Ba2SrSi4 (space group P42/mnm), (111) surface; DFT (r2SCAN); adsorption energy of the undissociated NH₃ molecule with the r²SCAN meta-GGA -0.78 eV
In(IO3)3 (space group R-3); DFT (r2SCAN); ΔE_f -0.60 eV/atom
CoPt2 (space group P-3m1); DFT (r2SCAN); magnetic moment 0.00 μB per atom
Ir₆Ru₄Sb₁₁Te₉(001) surface (space group P1, #1); RPBE; OH adsorption energy using the revised PBE functional of Hammer, Hansen and Nørskov 1.03 eV; OOH adsorption energy using the revised PBE functional of Hammer, Hansen and Nørskov 4.09 eV; OH adsorption energy minus OOH adsorption energy using the RPBE functional -3.05 eV
Ga₆Te₅Se (space group P1̄, #2); hybrid DFT (HSE06); calculated band gap 1.68 eV
Al₂Mg₁₃O₁₆ (space group R3̄m, #166); DFT (r2SCAN); ΔE_f -3.01 eV/atom
Al₆Ga₁₁ZnNi₁₈ (space group Pm, #6); DFT (r2SCAN); mean atomic volume 11.8 Å³/atom
Na₃SbO(110) surface (space group P2₁, #4); r²SCAN+rVV10; surface energy γ 0.45 J/m²